Calculated properties

Q: What does PET-OMat-S (machine-learned potential) give for RbNaBa2P2 [P-4m2, No. 115]?
A: The bulk modulus is 26 GPa.

Q: What does DFT-PBEsol give for Ni3Zn3Ga2 [Pmmm, No. 47]?
A: The bulk modulus is 148 GPa.

Q: What does PET-OMat-S (machine-learned potential) give for Co2AgGe4 [R-3m]?
A: The bulk modulus is 104 GPa.

Task: estimate the EAM (force field) result for FeNi8Cu2 [C2/m, No. 12].
Answer: bulk modulus 162 GPa

Q: What does PET-OMAD-S (machine-learned potential) give for Sn13C [Imm2, No. 44]?
A: The bulk modulus is 44 GPa.

Q: What does GFN1-xTB (tight binding) give for Pb3SnSe4 [Cmmm, No. 65]?
A: The bulk modulus is 99 GPa.

Q: What does PET-OMat-S (machine-learned potential) give for MnZnF4 [P-1] (remark: not the ground state)?
A: The bulk modulus is 82 GPa.

Task: estimate the rVV10 result for TaNb5C3Te6 [Cm].
Answer: bulk modulus 57 GPa

Q: What does PET-MAD-S 1.6 (machine-learned potential) give for Ca2MgAg4Ga3 [P-4m2]?
A: The bulk modulus is 61 GPa.

Task: estimate the N12 result for SrPbMgH6 [P3m1, No. 156] (on the lattice of BaSrMgH6).
Answer: bulk modulus 22 GPa

Q: What does PET-MAD-S 1.6 (machine-learned potential) give for Pb4SSe2Te [Cccm, No. 66]?
A: The bulk modulus is 46 GPa.

Q: What does PET-OMat-S (machine-learned potential) give for Ti8Fe3Ag [P4/mmm, No. 123]?
A: The bulk modulus is 133 GPa.